1. ordered Zr₀.₇₅Ti₀.₂₅ (Cmcm, no. 63): r2SCAN smallest titanium–titanium separation d_min 3.09 Å, Zr–Ti nearest-neighbor distance 3.10 Å, smallest zirconium–zirconium separation d_min 3.12 Å
2. CaRhGaGe2 (I-4m2): r2SCAN Ga–Ge nearest-neighbor distance 2.52 Å, Rh–Ge nearest-neighbor distance 2.52 Å, Ca–Ge nearest-neighbor distance 3.16 Å
3. Ge3 La1 Y1 (Cmcm, no. 63): r2SCAN smallest germanium–germanium separation d_min 2.51 Å, Y–Ge nearest-neighbor distance 2.94 Å, La–Ge nearest-neighbor distance 3.21 Å
4. Ag1 Au1 Pt2 (R3m, no. 160): r2SCAN smallest silver–silver separation d_min 2.81 Å, smallest gold–gold separation d_min 2.81 Å, smallest platinum–platinum separation d_min 2.81 Å
5. Ca2 Na1 O4 Rh1 (Cmmm, no. 65): r2SCAN Rh–O nearest-neighbor distance 2.13 Å, Ca–O nearest-neighbor distance 2.30 Å, Na–O nearest-neighbor distance 2.42 Å
6. F4 Hg1 Na2 (I4₁/amd, no. 141): r2SCAN Hg–F nearest-neighbor distance 2.25 Å, Na–F nearest-neighbor distance 2.26 Å
7. Br1 Cl2 I3 In6 (C2/m, no. 12): r²SCAN+rVV10 In–Cl nearest-neighbor distance 2.85 Å, In–Br nearest-neighbor distance 2.98 Å, In–I nearest-neighbor distance 3.17 Å
8. Ge1 Ni8 Sc3 (R3m, no. 160): r2SCAN smallest nickel–nickel separation d_min 2.38 Å, Ni–Ge nearest-neighbor distance 2.57 Å, Sc–Ni nearest-neighbor distance 2.70 Å
9. ScCo4Al (F-43m): r2SCAN smallest cobalt–cobalt separation d_min 2.39 Å, Co–Al nearest-neighbor distance 2.81 Å, Sc–Co nearest-neighbor distance 2.81 Å
10. Al1 Ba1 Cu2 S4 (I222, no. 23): r2SCAN Cu–S nearest-neighbor distance 2.19 Å, Al–S nearest-neighbor distance 2.26 Å, Ba–S nearest-neighbor distance 3.18 Å
11. Ir3PdAl4 (P4/mmm): r2SCAN Ir–Al nearest-neighbor distance 2.60 Å, Pd–Al nearest-neighbor distance 2.60 Å
12. Fe2 O12 Se3 (R3̄, no. 148): r²SCAN+U Se–O nearest-neighbor distance 1.63 Å, Fe–O nearest-neighbor distance 1.99 Å
13. Cl4 In1 K1 (Pnna, no. 52): r²SCAN+rVV10 In–Cl nearest-neighbor distance 2.37 Å, K–Cl nearest-neighbor distance 3.15 Å
14. YMgAg2 (P63/mmc): r2SCAN Mg–Ag nearest-neighbor distance 2.84 Å, Y–Ag nearest-neighbor distance 3.02 Å
15. F6 Li2 Na1 Tl1 (R3, no. 146): r2SCAN Li–F nearest-neighbor distance 1.91 Å, Tl–F nearest-neighbor distance 2.15 Å, Na–F nearest-neighbor distance 2.23 Å
16. Bi1 Ce2 N1 (P4/nmm, no. 129): r²SCAN+rVV10 Ce–N nearest-neighbor distance 2.24 Å, Ce–Bi nearest-neighbor distance 3.34 Å
17. Li1 O6 Pu1 Sr2 (P2₁/c, no. 14): r²SCAN+U Pu–O nearest-neighbor distance 1.99 Å, Li–O nearest-neighbor distance 2.14 Å, Sr–O nearest-neighbor distance 2.52 Å
18. Al8 La3 Ti1 (R3m, no. 160): r2SCAN smallest aluminum–aluminum separation d_min 2.76 Å, La–Al nearest-neighbor distance 3.22 Å, Ti–Al nearest-neighbor distance 3.23 Å
19. Ca1 Co1 O8 Se2 (R3̄, no. 148): r²SCAN+U Se–O nearest-neighbor distance 1.65 Å, Co–O nearest-neighbor distance 2.10 Å, Ca–O nearest-neighbor distance 2.79 Å
20. CsAlF₄·2H₂O (C2/c, no. 15): r2SCAN O–H nearest-neighbor distance 0.99 Å, H–F nearest-neighbor distance 1.57 Å, Al–F nearest-neighbor distance 1.79 Å, Cs–F nearest-neighbor distance 3.00 Å
21. Rb2 S2 (P6̄2m, no. 189): r²SCAN+rVV10 smallest sulfur–sulfur separation d_min 2.12 Å, Rb–S nearest-neighbor distance 3.26 Å
22. Al5 Ba1 Sc4 (P4/mmm, no. 123): r2SCAN Sc–Al nearest-neighbor distance 2.90 Å, smallest barium–barium separation d_min 3.49 Å
23. Ag2 Rb1 S4 Ta1 (Ama2, no. 40): r²SCAN+rVV10 Ta–S nearest-neighbor distance 2.27 Å, Ag–S nearest-neighbor distance 2.49 Å, Rb–S nearest-neighbor distance 3.45 Å
24. As3 Ca3 Nb1 O1 (Pnma, no. 62): r2SCAN Nb–O nearest-neighbor distance 1.90 Å, Ca–O nearest-neighbor distance 2.36 Å, Nb–As nearest-neighbor distance 2.43 Å